Calculated properties

Compound & Space group & Functional & Bulk modulus B$_{0}$ [GPa] \\
\hline
AlIn$_{2}$GaN$_{4}$ & #111 & PET-OMat-S (machine-learned potential) & 145 \\